Simulation summary

SnSi5C2 (space group Pmm2)
functional: LDA
remark: doubtful: it includes the strain energy of another functional's geometry
formation energy: 0.45 eV/atom

Pd2InSb (space group P2_1/c)
functional: r2SCAN
density of states within about 0.4 eV of the Fermi level: 0.284 states/eV per atom

W4Cr5 (space group I4/mmm)
functional: HISS
density of states within about 0.2 eV of the Fermi level: 0.316 states/eV per atom

Ta3Nb13 (space group Amm2), neutral Nb monovacancy (site 2 of 7), cell size N_atoms = 32
functional: PBEsol
density of states within about 0.4 eV of the Fermi level: 1.270 states/eV per atom